- trigonal Hf2NbS3Te3 (P3m1, #156), -1% equibiaxial strain in (0001): r2SCAN+D3(BJ) strain normal to the (0001) plane 0.476 %
- In2Ga5P6Sb (R3m), +1.5% biaxial strain in the (0001) plane: HSE06 strain normal to the (0001) plane -0.455 %
- rhombohedral ordered CGe0.5Si0.5 (R3m, #160), -2% equibiaxial strain in (0001): r2SCAN+rVV10 strain normal to the (0001) plane 0.253 %
- rhombohedral MgCd6S7 (R3m, #160), -0.75% equibiaxial strain in (0001): HSE06 strain normal to the (0001) plane 0.686 %
- hexagonal WTe2 (P-6m2, #187), -1.5% equibiaxial strain in (0001): r2SCAN+rVV10 strain normal to the (0001) plane 1.054 %
- D019 WCo3 (P63/mmc, #194), +1.2% equibiaxial strain in (0001): PBEsol strain normal to the (0001) plane -0.707 %
- trigonal PtCu5Al4 (P3m1, #156), -3.6% equibiaxial strain in (0001): r2SCAN strain normal to the (0001) plane 2.575 %
- PtAg (R-3m), -0.5% biaxial strain in the (0001) plane: r2SCAN strain normal to the (0001) plane 0.487 %
- trigonal HfZrTaSe6 (P3m1, #156), -0.5% equibiaxial strain in (0001): r2SCAN+D3(BJ) strain normal to the (0001) plane 0.219 %
- ZrPt4S7Se3 (P3m1), -0.8% biaxial strain in the (0001) plane: r2SCAN+rVV10 strain normal to the (0001) plane 1.377 %
- trigonal Cu2HfP2 (P-3m1, #164), -1% equibiaxial strain in (0001): r2SCAN strain normal to the (0001) plane 0.719 %
- rhombohedral NbVRu3Si2 (R3m, #160), +1% equibiaxial strain in (0001): r2SCAN strain normal to the (0001) plane -0.821 %